According to GGA-PBEsol, Al₂Ga₃In₃P₈ [R3m] (remark: without LO-TO splitting) has a highest zone-center phonon frequency of 453 cm-1.
According to GGA-PBEsol, Ga₂CuAgO₄ [P-6m2] (ε_biax = -2.4% in the (0001) plane) has a volume of 11.0 Å³/atom.